HCHO adsorbed on the MeCp-precovered Ru(0001) surface (1.9 MeCp/nm²), surface cell area 1.59 nm²
functional: rev-vdW-DF2
Bader net charge Q_ads: -0.64 e
work function shift upon adsorption: 0.01 eV
upper end of the adsorbate's harmonic vibrational spectrum: 2512 1/cm

SiHI₂* on Si-terminated tetragonal WSi₂(112) with F* preadsorbed at 14.5 nm⁻², surface cell area 1.24 nm²
functional: rev-vdW-DF2
remark: the surface itself rearranges; the layer rearranges into a higher form than its reference, and a lower one may exist; the layer has a lower arrangement that the search missed; may include a further rebuilding of the surface
Bader net charge Q_ads: 0.16 e
work function shift upon adsorption: -0.47 eV
upper end of the adsorbate's harmonic vibrational spectrum: 2127 1/cm

Zr(MeCp)2(CH3) adsorbed on Al-terminated D023-ZrAl3(110)
functional: rev-vdW-DF2
remark: some starts fell apart, so it may be short-lived
Bader net charge Q_ads: -0.17 e
ΔΦ upon adsorption (1 adsorbate per 2.45 nm²): -0.65 eV
upper end of the adsorbate's harmonic vibrational spectrum: 3152 1/cm

acetic acid adsorbed on fluorinated anatase TiO2(001), with 4.7 terminal F per nm², not dissociated, surface concentration 0.78E14 cm-2
functional: r2SCAN+rVV10
remark: the real surface's reconstruction is left out
sum of the net atomic Bader charges over the adsorbate: 0.14 e
ΔE_vac on adsorption: -1.09 eV

SiH₂Cl on CoSi(100) (Co/Si termination) precovered by N,N′-dimethylacetamidinate at 3.2 per nm², 1.56 nm² cell, Me-amd: N,N'-dimethylacetamidinate
functional: rev-vdW-DF2
remark: the layer has a lower arrangement that the search missed
Bader net charge Q_ads: -0.28 e
work function shift upon adsorption: 0.56 eV
upper end of the adsorbate's harmonic vibrational spectrum: 2043 1/cm

SiH3CH3 adsorbed on Ni/Si-terminated NiSi(111) precovered with 1.3 iPr-amd per nm², 1.54 nm² cell, iPr-amd: N,N'-diisopropylacetamidinate
functional: rev-vdW-DF2
remark: an adsorbed state may be short-lived
Bader net charge Q_ads: -0.04 e
work function shift upon adsorption: 0.07 eV
upper end of the adsorbate's harmonic vibrational spectrum: 3015 1/cm

SiCl adsorbed on a silicon-terminated Mo₃Si(110) slab precovered with 14.8 nitrogen atoms per nm², surface cell area 1.35 nm²
functional: rev-vdW-DF2
remark: the surface itself rearranges; an adsorbed state may be short-lived; the layer has a lower arrangement that the search missed; may include a further rebuilding of the surface
Bader net charge Q_ads: -0.10 e
work function shift upon adsorption: -0.34 eV
upper end of the adsorbate's harmonic vibrational spectrum: 345 1/cm

MoF6 adsorbed on Si-terminated tetragonal MoSi2(112) precovered with 7.3 F per nm², 1.24 nm² cell
functional: rev-vdW-DF2
remark: the surface itself rearranges; the layer rearranges into a higher form than its reference, and a lower one may exist; may include a further rebuilding of the surface
Bader net charge Q_ads: -1.23 e
work function shift upon adsorption: 0.24 eV
upper end of the adsorbate's harmonic vibrational spectrum: 706 1/cm

HI adsorbed on the Si-terminated (011) surface of MnP-type RhSi (axes b < a < c) with 8.8 I per nm² adsorbed beforehand, surface cell area 1.58 nm²
functional: rev-vdW-DF2
Bader net charge Q_ads: -0.03 e
work function shift upon adsorption: 0.10 eV
upper end of the adsorbate's harmonic vibrational spectrum: 1958 1/cm

(CH3)3CNH2 adsorbed on Mo(110) precovered with 8.0 Cl per nm², 1.12 nm² cell
functional: rev-vdW-DF2
remark: the layer rearranges into a higher form than its reference, and a lower one may exist
Bader net charge Q_ads: 0.09 e
work function shift upon adsorption: -0.40 eV
upper end of the adsorbate's harmonic vibrational spectrum: 3346 1/cm

hexafluorobutadiene adsorbed on α-cristobalite SiO2(101) with 4.9 F per nm², not dissociated, surface concentration 0.61E14 cm-2
functional: r2SCAN+rVV10
sum of the net atomic Bader charges over the adsorbate: -0.01 e
ΔE_vac on adsorption: -0.11 eV

SiI₂N(CH₃)₂ on Si-terminated Mo₅Si₃(110)
functional: rev-vdW-DF2
remark: some starts fell apart, so it may be short-lived
Bader net charge Q_ads: -0.30 e
ΔΦ upon adsorption (1 adsorbate per 1.01 nm²): -0.20 eV
upper end of the adsorbate's harmonic vibrational spectrum: 3041 1/cm

CH3CH adsorbed on Al-terminated NiAl(100)
functional: rev-vdW-DF2
Bader net charge Q_ads: -1.34 e
ΔΦ upon adsorption (1 adsorbate per 1.0 nm²): -0.04 eV
upper end of the adsorbate's harmonic vibrational spectrum: 2949 1/cm

SiH3Cl adsorbed on Si-terminated CoSi2(111) precovered with 2.7 Me-amd per nm², 1.49 nm² cell, Me-amd: N,N'-dimethylacetamidinate
functional: rev-vdW-DF2
remark: the layer has a lower arrangement that the search missed
Bader net charge Q_ads: -0.11 e
work function shift upon adsorption: 0.53 eV
upper end of the adsorbate's harmonic vibrational spectrum: 2229 1/cm

CoCp2 adsorbed on bare AlN(10-10), not dissociated, surface concentration 1.08E14 cm-2
functional: r2SCAN+rVV10
remark: partly dissociated, with a bond stretched by over 18%; at best metastable, as a reacted form is lower in r2SCAN+rVV10
sum of the net atomic Bader charges over the adsorbate: -0.74 e
ΔE_vac on adsorption: -0.61 eV
unsigned net spin moment of the adsorbate by Hirshfeld population analysis: 0.96 Bohr magnetons

SiH₄(ads) on NbSi₂(10-12) (Si-term., 7.8 CH₃/nm² preadsorbed), surface cell area 1.53 nm²
functional: rev-vdW-DF2
remark: the surface itself rearranges; the layer rearranges into a higher form than its reference, and a lower one may exist; may include a further rebuilding of the surface
Bader net charge Q_ads: -0.59 e
work function shift upon adsorption: 0.05 eV
upper end of the adsorbate's harmonic vibrational spectrum: 2108 1/cm

SiClOCH₃ adsorbed on a Si-terminated ZrSi₂(021) slab (axes c < a < b)
functional: rev-vdW-DF2
Bader net charge Q_ads: -0.14 e
ΔΦ upon adsorption (1 adsorbate per 0.92 nm²): -0.24 eV
upper end of the adsorbate's harmonic vibrational spectrum: 3021 1/cm

atomic H on CH₃-precovered Ir(211) (8.2 CH₃/nm²), surface cell area 1.09 nm²
functional: rev-vdW-DF2
Bader net charge Q_ads: -0.11 e
work function shift upon adsorption: 0.01 eV
upper end of the adsorbate's harmonic vibrational spectrum: 1469 1/cm

TaHCp2(NH) adsorbed on N-terminated ε-TaN(10-11)
functional: rev-vdW-DF2
Bader net charge Q_ads: -1.09 e
ΔΦ upon adsorption (1 adsorbate per 1.96 nm²): -0.74 eV

ZrCp(NMe2)3 adsorbed on amorphous Al2O3 with 7.2 F per nm², coverage 0.45 per nm², intact
functional: r2SCAN+rVV10
remark: one small patch, and a learned potential made the glass; the surface is metastable, as it has a lower form; a bond of the surface opens
sum of the net atomic Bader charges over the adsorbate: 0.10 e
ΔE_vac on adsorption: -1.08 eV

InMe3 adsorbed on Co(0001), with a full layer of H in fcc hollows, not dissociated, surface concentration 1.19E14 cm-2
functional: r2SCAN+rVV10
sum of the net atomic Bader charges over the adsorbate: -0.01 e
Δφ upon adsorption: 0.06 eV
unsigned net spin moment of the adsorbate by Hirshfeld population analysis: 0.00 Bohr magnetons

SiMe4 adsorbed on hydroxylated β-Ga2O3(010), with 5.8 terminal OH and 5.8 bridging OH per nm², not dissociated, surface concentration 0.73E14 cm-2
functional: r2SCAN+rVV10
sum of the net atomic Bader charges over the adsorbate: 0.02 e
ΔE_vac on adsorption: -0.07 eV

CHOH adsorbed on Rh(111) precovered with 1.9 (MeCp) per nm², 1.57 nm² cell
functional: rev-vdW-DF2
Bader net charge Q_ads: -0.17 e
work function shift upon adsorption: 0.15 eV
upper end of the adsorbate's harmonic vibrational spectrum: 3239 1/cm

ZrCl₄/H:4H-SiC(000-1), with each top-layer C bonded to a single H, not dissociated, surface concentration 1.02E14 cm-2
functional: r2SCAN+rVV10
sum of the net atomic Bader charges over the adsorbate: -0.01 e
ΔE_vac on adsorption: 0.08 eV